Computed values

At the M06-SX level, SnPt4S3Se7 (No. 156) shows a theoretical min. direct gap of 1.339 eV. At the HSE06 level, In3AsS3 (Cm) (-2.25% biaxial strain in the (010) plane) shows a theoretical min. direct gap of 1.482 eV, an energy relative to the unstrained structure of 6.287 meV per atom and an average in-plane stress (tensile positive) of -1.565 GPa. At the HSE06 level, HgGe2O5 (No. 2) shows a theoretical min. direct gap of 2.983 eV. According to PBEsol, wurtzite CuH (-1.2% isotropic strain within the (0001) plane) has a theoretical min. direct gap of 1.450 eV. According to HSE06, HgInAsSe (No. 160) ([1-100], [11-20] shear strain component = +1.12%) has a theoretical min. direct gap of 0.197 eV. At the r2SCAN+D3(BJ) level, C28H16S2 (No. 14) (external pressure of 4.5 GPa) shows a theoretical min. direct gap of 1.991 eV. According to WC, CsRbAs2O5 (No. 1) has a theoretical min. direct gap of 4.062 eV. According to revM06, Si2H6Zn (P21/c) has a theoretical min. direct gap of 5.131 eV.